Computed values

Ni3P, (001) film, about 10 Å thick, with Cu for the outermost Ni by r2SCAN meta-GGA => work function 3.73 eV
AgScSn (space group P63mc), Sb on the Sn site, 1 of 12 replaced by PET-OMAD-S (machine-learned potential) => substitution energy -0.04 eV
Ba3O6V (space group Cmc21), Cs on the Ba site (7-fold site), 16.7% Cs-doped by HSEsol (remark: doubtful) => theoretical widest gap near the Fermi level 2.198 eV
hardystonite (Ca2O7Si2Zn), Al on the Zn site, 1 of 4 replaced by r2SCAN meta-GGA => substitution energy -1.32 eV
CdHgSe5Zn3 (100) surface (space group Imm2), thickness t = 6.2 Å by DFT (PBEsol) => surface energy 0.37 J/m²
MnCu2Ga (space group Fm-3m), (110) surface, 8.3 Å film by HSE06 hybrid DFT => theoretical band gap 0.00 eV
NiPtTa4 (space group I422) by DFT (PBEsol) => density of states within about 0.4 eV of the Fermi level 0.805 states/eV per atom, shear modulus (Hill average) 100.4 GPa, Young's modulus (Hill average) 264.8 GPa, energy of mixing from Ta2Ni and Ta2Pt in the I4/mcm structure -4.281 meV/atom, Poisson's ratio (Hill average) 0.319, longitudinal speed of sound in a polycrystal 4.766 km/s
GaAs (space group P42/mnm) by r²SCAN+D3(BJ) (remark: doubtful: it includes the strain energy of another functional's geometry) => formation energy -0.35 eV per atom [experimental value: GaAs (F-43m): formation enthalpy = -71 kJ/mol, or -0.368 eV/atom (298 K)]
Cs4TeSeO8 (space group Cmmm) by HSE06 hybrid DFT => theoretical band gap 1.80 eV
Zr3Ni4Si4 (space group Immm), Hf substituting for Zr (12-fold site), 1 in 9 by r²SCAN+rVV10 => substitution energy 0.07 eV
CaCo6As4 (space group P-6m2), Ir substituting for Co (11-fold site), 1 in 18 by rVV10 => density of states within about 0.4 eV of the Fermi level 0.699 states/eV per atom
Ca2Pd3Sb2 (space group C2/m), neutral Sb vacancy, supercell size: 28 atoms by AM05 => density of states within about 0.4 eV of the Fermi level 0.402 states/eV per atom
BeCl4Cu2 (space group I-42m), neutral Cu vacancy, supercell size: 35 atoms by DFT (PBEsol) => theoretical widest gap near the Fermi level 2.602 eV, theoretical gap between filled and empty levels 0.000 eV
AgAlHg2Se4 (space group I-42m) by DFT (PBEsol) => shear modulus (Hill average) 16.11 GPa, Young's modulus (Hill average) 44.09 GPa, elastic constant C11 70.44 GPa, elastic constant C12 50.01 GPa, elastic constant C13 49.55 GPa, elastic constant C33 65.34 GPa
CdS2SeZn2 (space group P63mc), neutral Se vacancy, relative to the pure elements, supercell of 48 atoms by r2SCAN meta-GGA => formation energy 3.63 eV
CsCo2P2 (space group I4/mmm) by r2SCAN meta-GGA => volume 19.7 Å³ per atom